Crystal	Space group	System	Functional	Result
Cr$_3$NiSb$_4$	P$\bar{3}$m1	substitutional As on the Sb site (next to 6 Cr), 25% As doping	WC	D(E) averaged from about 0.4 eV below to about 0.4 eV above E$_F$ 0.707 states/eV per atom; spin polarisation near the Fermi level 2.57 %; net μ$_{spin}$ per cell 7.714 Bohr magnetons; highest spin moment of any atom 2.535 Bohr magnetons
cubic perovskite barium titanate	-	neutral missing Ba atom, 35-atom cell, chemical potentials of the pure elements	DFT-PBEsol	energy of formation 8.98 eV